Computed values

AlPb2TaO6 (space group Pmm2), fluorine incorporated on the oxygen sublattice (site 4 of 5), 8.33% F substitution | DFT (r2SCAN) | computed widest DOS gap near the Fermi level EF: 2.180 eV | computed occupied-unoccupied gap: 0.000 eV